Simulation summary

1. orthorhombic ordered Mg₀.₂₅Cd₀.₅Hg₀.₂₅O (No. 65): r2SCAN+D3(BJ) (remark: doubtful: it includes the strain energy of another functional's geometry) E_f -1.4 eV per atom
2. rhombohedral BeZn₃S₃Se (No. 160): GGA-PBEsol E_f -0.8 eV per atom
3. Cs4Na2Li2TeSe3 (Fmm2): optB88-vdW (remark: doubtful: it includes the strain energy of another functional's geometry) E_f -1.2 eV per atom
4. triclinic ordered AgTa₀.₅Nb₂.₅O₈ (No. 1): r²SCAN E_f -2.6 eV per atom
5. rhombohedral SiZrCN (No. 160): MACE-MPA-0 (machine-learned potential) E_f -0.4 eV per atom
6. orthorhombic ordered LaTa₀.₅Nb₁.₅Co₂ (No. 21): optB86b-vdW (remark: doubtful: it includes the strain energy of another functional's geometry) E_f -0.1 eV per atom
7. In4PNSb2 (Amm2): r²SCAN E_f 0.0 eV per atom
8. SnHfO3 (R3m), started as R3m: RPA@r2SCAN E_f -2.7 eV per atom
9. tetragonal HfCuGeSi (No. 129): GGA-PBEsol E_f -0.5 eV per atom
10. orthorhombic K₂Li₄BiAs (No. 25): rSCAN E_f -0.6 eV per atom
11. monoclinic ordered Ba₂Zn₀.₇₅Cd₀.₂₅ (No. 12): PET-MAD-S 1.6 (machine-learned potential) E_f -0.2 eV per atom
12. rhombohedral Ga₅N₃Sb₂ (No. 160): r2SCAN+SOC (remark: doubtful: it includes the strain energy of another functional's geometry) E_f -0.2 eV per atom